{"formula": "W2InCuO8", "sg": "P2", "case": "+2% [001] uniaxial strain, lateral dimensions fixed", "xc": "PBE", "remark": "doubtful", "directionally averaged hole effective mass (harmonic mean) [m_0]": 2.885}
{"formula": "AlCd2AgS4", "sg": "Pmn2_1", "xc": "PBEsol", "mean atomic volume [Å³/atom]": 22.7}
{"formula": "TiZrGe2", "sg": "Pmma", "case": "-1% (001) biaxial strain", "xc": "PBE", "near-Fermi-level density of states (DOS, window half-width ≈ 0.4 eV) [states/eV per atom]": 0.541, "E(ε) − E(0) [meV atom⁻¹]": 2.948, "mean biaxial stress (tension positive) [GPa]": -2.548}
{"formula": "W4MoN5", "sg": "P-6m2", "xc": "PBEsol", "near-Fermi-level density of states (DOS, window half-width ≈ 0.2 eV) [states/eV per atom]": 0.554}
{"formula": "Ge2Y2Te5", "sg": "P-3m1", "case": "+3% biaxial strain in (0001), no Poisson relaxation", "xc": "rev-vdW-DF2", "E(ε) − E(0) [meV atom⁻¹]": 13.59, "mean biaxial stress (tension positive) [GPa]": 2.262}
{"formula": "MoWSe2Te2", "sg": "P-6m2", "case": "uniaxial strain ε = +2.25% along [1-100]", "xc": "LAK", "remark": "doubtful", "directionally averaged hole effective mass (harmonic mean) [m_0]": 1.004}
{"formula": "Ta2CaSrO6", "sg": "Amm2", "xc": "TPSS", "near-Fermi-level density of states (DOS, window half-width ≈ 0.2 eV) [states/eV per atom]": 0.245}
{"formula": "Nb2Ta3C5", "sg": "C2/m", "case": "+2.4% (010) biaxial strain", "xc": "PBEsol", "near-Fermi-level density of states (DOS, window half-width ≈ 0.2 eV) [states/eV per atom]": 0.346, "E(ε) − E(0) [meV atom⁻¹]": 24.21, "mean biaxial stress (tension positive) [GPa]": 15.05}
{"formula": "MoTiPb2O6", "sg": "Fm-3m", "case": "lattice fixed to that of Ba2TiMoO6", "xc": "PBE", "remark": "doubtful", "spin polarization around the Fermi energy [%]": 22.45, "maximum atom-resolved spin moment [μB]": 0.537}
{"formula": "InAl5N6", "sg": "P-3m1", "case": "shear strain of +1.8% between the [1-100] and [0001] directions", "xc": "SevenNet-0 (machine-learned potential)", "E(ε) − E(0) [meV atom⁻¹]": 1.258, "shear stress component [GPa]": 2.465}
{"formula": "Ru5GeSi4", "sg": "R-3m", "xc": "r2SCAN", "formation energy from the elements [eV per atom]": -0.55}
{"formula": "Hf8O13", "sg": "R-3", "case": "+1.6% (10-10) biaxial strain", "xc": "LDA", "remark": "doubtful", "electron band mass [m_0]": 0.49}
{"formula": "Ga2SeS", "case": "atomically thin sheet", "xc": "PBE+D3(BJ)", "remark": "doubtful", "E_vac − E_CBM [eV]": 3.69}
{"formula": "Cu3NbSe2S2", "sg": "Cmm2", "case": "+1% biaxial strain in the (001) plane", "xc": "MACE-MPA-0 (machine-learned potential)", "mean atomic volume [Å³/atom]": 22.8}
{"formula": "HfZrTi2S8", "sg": "P3m1", "case": "+1.5% biaxial strain in the (0001) plane", "xc": "optB88-vdW", "E(ε) − E(0) [meV atom⁻¹]": 4.751, "mean biaxial stress (tension positive) [GPa]": 2.361}
{"formula": "fluorite-type ScH2", "case": "+3% (001) biaxial strain", "xc": "TPSS", "near-Fermi-level density of states (DOS, window half-width ≈ 0.2 eV) [states/eV per atom]": 0.242, "Fermi-surface average of vF [10⁵ m/s]": 5.571}